First-principles data

Q: What does r2SCAN+rVV10 give for CdMg3S3Se (space group R3m)?
A: The hole mass (harmonic mean over directions) is 0.575 m_e.

Q: What does PBEsol+D3(BJ) give for AlB4N5 (space group I-4)?
A: The hole mass (harmonic mean over directions) is 0.591 m_e.

Q: What does PBEsol give for Cd4STe3 (space group I-42m)?
A: The hole mass (harmonic mean over directions) is 0.159 m_e, the shear modulus (Hill average) is 14.77 GPa, the Young's modulus (Hill average) is 39.98 GPa, the elastic constant C11 is 57.45 GPa, the elastic constant C12 is 39.53 GPa and the elastic constant C13 is 39.54 GPa.

Q: What does BEEF-vdW give for AuBr3Cs2Rb2 (space group Cmmm) (remark: doubtful)?
A: The hole mass (harmonic mean over directions) is 3.017 m_e.